## Ni$_{3}$Co$_{7}$ [Amm2], wavelength: 555, thickness: 10
GGA-PBEsol results
least plasma energy over polarisations: 5.73 eV
ratio of the second-greatest to the greatest of the three principal plasma energies: 0.98
reflectance at 555 nm: 63 %
plasmonic quality −ε1/ε2 at 555 nm: 0.31
lightness L*: 84
redness a*: 2

## ZrSi$_{2}$O$_{6}$ [C2/c]
HSE results
theoretical least direct gap: 5.92 eV

## ZnMg$_{2}$N$_{2}$ [I4/mmm]
HSE results
theoretical band gap: 2.50 eV

## SnAl$_{4}$Sb$_{2}$Te [I$\bar{4}$2m]
r2SCAN's bands fitted to HSE06's (with spin-orbit coupling) results
band gap of the bands used, in HSE06 with spin-orbit coupling: 1.43 eV

## CoTmGe$_{2}$ [Cmcm], (111) facet, no spin
r²SCAN results
work function: 4.04 eV

## Fe$_{11}$Mo$_{6}$C$_{5}$ [C2/m], (110) facet
r²SCAN results
surface energy: 2.74 J/m²

## Mo$_{2}$CrLiO$_{8}$ [P$\bar{1}$]
HSE06, on the structure from r2SCAN+U results
electronic permittivity: 3.77

## Ti$_{2}$C [R$\bar{3}$m], (10$\bar{1}$4) facet
r²SCAN results
work function: 3.85 eV